Calculated properties

## α-cristobalite SiO2(101) with 4.9 single silanols per nm², band of the bend of CH bonded to two C and Hf (the 6th highest in wavenumber of 6 such; 6 modes per cell) at the reacting site after the step O-H* + HfCp2Cl2 → O-Hf(C5H5)2Cl* + HCl, 1.6 nm² cell
rev-vdW-DF2 results
remark: not checked against measurements; the product may have lower forms
infrared intensity (per cell, field normal to the surface): 29 km/mol

## NH$_{2}$/NH-terminated β-Si$_{3}$N$_{4}$(0001) (6.0 NH$_{2}$ nm⁻², 6.0 NH nm⁻²), band of the antisymmetric N-H stretch of NH2 bonded to Si (one mode per cell) at the reacting site after the step N-H* + HfI4 → N-HfI3* + HI, A$_{cell}$ = 1.5 nm²
DFT (PBEsol) results
remark: not checked against measurements; the product may have lower forms
infrared intensity (per cell, field normal to the surface): 2.3 km/mol